- Sr6SnPbO2 (Fm-3m, cubic): GGA-PBE ρ 5.233 g cm⁻³, average nearest-neighbor distance ⟨d_NN⟩ 2.813 Å, a 10.39 Å, average nearest-neighbor distance at the 2-coordinate Sr site 2.597 Å